- O vacancy near the amorphous HfO₂/amorphous Al₂O₃ interface, layer: amorphous HfO₂, distance from interface 2: 1.7 Å, bonded atoms: 1 Al + 2 Hf, Fermi level: VBM of a-HfO₂, reference: O₂ molecules: HISS (remark: one site in one model; not converged with the cell's size; not checked against measurements) E_form(q = -1) 12.47 eV
- adsorbed CH₂C(C)CH₂ on Ru(10-15): RPBE//rev-vdW-DF2 (remark: the same calculation in rev-vdW-DF2 missed its lab check) energy of formation from CH₄(g) and H₂(g) 3.67 eV